Calculated properties

rhombohedral BiF6Ru (R-3) | GGA-PBEsol | density of states within about 0.2 eV of the Fermi level 0.894 states/eV per atom | spin polarisation near the Fermi level -99.85 % | largest spin moment on one atom 0.821 μB
monoclinic Na2O4ScTi (P2/m) | MACE-MPA-0 (machine-learned potential) | volume 11.5 Å³ per atom
orthorhombic Pt3Zn7 (Amm2) | PET-OMat-S (machine-learned potential) (remark: without LO-TO splitting) | highest zone-center phonon 198 cm⁻¹
LaB6 (Pm-3m) | r2SCAN meta-GGA | density of states within about 0.2 eV of the Fermi level 0.124 states/eV per atom | shear modulus (Hill average) 138.7 GPa | Young's modulus (Hill average) 331.0 GPa | elastic constant C11 493.5 GPa | elastic constant C12 23.46 GPa | elastic constant C44 95.97 GPa; vs observed: Young's modulus 479 GPa (CaB6 type), C11 474 GPa (single crystal, 200 K, ultrasonic), C12 18 GPa (single crystal, 200 K, ultrasonic), C44 84 GPa (single crystal, 200 K, ultrasonic)
orthorhombic AgAlTe2 (Amm2) | r2SCAN meta-GGA | lattice constant a 8.912 Å | lattice constant b 8.848 Å | lattice constant c 12.64 Å | density 5.197 g/cm³ | mean distance to the nearest neighbour 2.649 Å
tetragonal AlB2InN4 (I-42m) | GGA-PBEsol | volume 9.0 Å³ per atom
Sr2LiAgIn4Si2 (Amm2) | r2SCAN meta-GGA | calculated band gap 0.00 eV
tetragonal O3W (P4/ncc) | optB88-vdW (remark: doubtful: the cell's symmetry or starting geometry may have kept it from a lower structure) | hole mass (harmonic mean over directions) 1.620 m_e
monoclinic CuF4Na2 (P21/c), (010) plane strained biaxially by +2.4% | PBEsol+U | magnetic moment 0.14 μB per atom
orthorhombic Au2I4NaTl (I222) | HSE06 hybrid DFT | formation energy -0.66 eV per atom
monoclinic C2I4O2Pt2 (C2/c), 2 GPa | DD-r²SCANH | calculated band gap 2.69 eV
hexagonal BaSb (P63/mmc) | r²SCAN+D4 | density of states within about 0.2 eV of the Fermi level 1.238 states/eV per atom | mean Fermi velocity 3.148 10⁵ m/s | energy relative to the P-62m structure 377.6 meV/atom
trigonal AgCuNi2Sn4 (P-3m1) | GGA-PBEsol | density of states within about 0.2 eV of the Fermi level 0.408 states/eV per atom | shear modulus (Hill average) 39.32 GPa | Young's modulus (Hill average) 104.8 GPa | elastic constant C11 142.9 GPa | elastic constant C12 91.41 GPa | elastic constant C13 76.20 GPa
EuGe2-type BaSi2, (11-20) plane strained biaxially by -1.5% | WC | calculated band gap 0.00 eV; vs observed: unstrained BaSi2 (orthorhombic): band gap 1.3 eV (polycrystal, resistivity vs temperature)
Rb3Cs3Cd6AsP5 (P31m), -0.75% uniaxial strain along [1-100] | HSE06 hybrid DFT | calculated smallest direct gap 0.835 eV | energy relative to the unstrained cell 0.500 meV/atom | uniaxial stress, positive in tension -0.543 GPa
PtPd3Co4 (I4/mmm) | r2SCAN meta-GGA | magnetic moment 1.20 μB per atom
monoclinic Cl2HgO2Pb2 (C2/m), (010) plane strained biaxially by +1.2% | HSE06 hybrid DFT | calculated band gap 3.32 eV
monoclinic Hf2Pt3SSe9 (Cm) | DFT-LDA | calculated smallest direct gap 0.715 eV
triclinic ScSeTe (P-1) | SevenNet-l3i5 (machine-learned potential) (remark: without LO-TO splitting) | highest zone-center phonon 233 cm⁻¹
Ni3AgSn2Sb (Cm), +3% biaxial strain in the (100) plane | r2SCAN meta-GGA | longest distance from Ni to its first shell of neighbours 2.836 Å | strain normal to the (100) plane -3.502 %
TaNb2Mo8 (C2/m), +2% biaxial strain in the (001) plane | HISS+SOC | density of states within about 0.4 eV of the Fermi level 0.381 states/eV per atom
monoclinic C2H2N4O12 (P21/c), (010) plane strained biaxially by +1.2% | DD-RSH-CAM | calculated band gap 9.50 eV
trigonal SSe8TeZr5 (P3m1) | DFT-LDA | density of states within about 0.4 eV of the Fermi level 0.199 states/eV per atom
orthorhombic BiMg2N4Sb (Pmn21) | evGW@r²SCAN | calculated band gap 1.68 eV